Task: estimate the r2SCAN+rVV10 with HSE06 band edges result for I on Te's site in Ba2Ge2Te5 [Pna21] (site 4a at 0.08 0.7 0.55).
Answer: transition level ε(+1/0) measured from the VBM 1.08 eV, transition level ε(+1/0) measured down from the CBM 0.26 eV, transition level ε(0/-1) measured from the VBM 1.15 eV and transition level ε(0/-1) measured down from the CBM 0.20 eV

Task: estimate the r²SCAN result for a Hf–Li defect pair (Hf_Ga–Li_Ga) in β-Ga2O3 [C2/m].
Answer: transition level ε(+2/+1) measured from the VBM -0.11 eV, transition level ε(+1/0) measured from the VBM 0.01 eV and transition level ε(0/-1) measured from the VBM 0.43 eV

Task: estimate the DD-RSH-CAM result for Mg replacing Dy (Mg_Dy) in Dy(IO3)3 [P21/c] (remark: further charges may be stable; 4f levels left out).
Answer: transition level ε(0/-1) measured from the VBM 1.71 eV and transition level ε(0/-1) measured down from the CBM 4.62 eV

Task: estimate the r2SCAN with HSE06 band edges result for N on O's site in BaSrO2 [R-3m].
Answer: transition level ε(+3/+2) measured from the VBM 0.69 eV, transition level ε(+3/+2) measured down from the CBM 3.31 eV, transition level ε(+2/+1) measured from the VBM 1.08 eV, transition level ε(+2/+1) measured down from the CBM 2.92 eV, transition level ε(+1/0) measured from the VBM 1.34 eV and transition level ε(+1/0) measured down from the CBM 2.66 eV

Task: estimate the r2SCAN with HSE06 band edges result for S on F's site in NdSF [P4/nmm] (remark: further charges may be stable; 4f levels left out).
Answer: transition level ε(+1/-1) measured from the VBM 0.93 eV and transition level ε(+1/-1) measured down from the CBM 1.22 eV

Q: What does HSE06 give for Co replacing Ta (Co_Ta) in TaON [C2/m] (Wyckoff site 4i, x = 0.19, y = 0, z = 0.8)?
A: The transition level ε(+1/0) measured from the VBM is 0.46 eV, the transition level ε(+1/0) measured down from the CBM is 2.91 eV, the transition level ε(0/-1) measured from the VBM is 0.80 eV, the transition level ε(0/-1) measured down from the CBM is 2.58 eV, the transition level ε(-1/-2) measured from the VBM is 1.15 eV and the transition level ε(-1/-2) measured down from the CBM is 2.23 eV.

Q: What does r2SCAN+rVV10 with HSE06 band edges give for a Sb self-interstitial (Sb_i) in InAlSb2 [I-42d] (remark: further charges may be stable)?
A: The transition level ε(+3/+1) measured from the VBM is 0.17 eV, the transition level ε(+3/+1) measured down from the CBM is 1.16 eV, the transition level ε(+1/0) measured from the VBM is 0.37 eV, the transition level ε(+1/0) measured down from the CBM is 0.96 eV, the transition level ε(0/-1) measured from the VBM is 0.83 eV and the transition level ε(0/-1) measured down from the CBM is 0.50 eV.

Q: What does DD-RSH-CAM give for C replacing As (C_As) in Be2Si2As3P [C2] (4c lattice site at (0.25, 0.26, 0.77) in reduced coordinates)?
A: The transition level ε(0/-1) measured from the VBM is 0.05 eV and the transition level ε(0/-1) measured down from the CBM is 1.60 eV.